Calculated properties

An O atom (in CH2O; bonded to C, and to Si of the surface; accepting an H bond from O) of reacted HCHO (turned into CH3O2 (with OH from the slab, on Si)) on α-SiO2(0001) (quartz) with 9.7 geminal Si–OH groups per nm² (surface coverage 0.70 nm⁻²) was studied in HSE06 ΔSCF on r2SCAN+rVV10 geometries (remark: its lab check passed, but had no case like this; other products may be lower), where its core-level O 1s binding energy (from the vacuum level of the adsorbate-free surface, calibrated to one measured line) equals 538.26 eV and its core-level O 1s binding-energy shift (relative to the substrate's own line) equals 0.28 eV.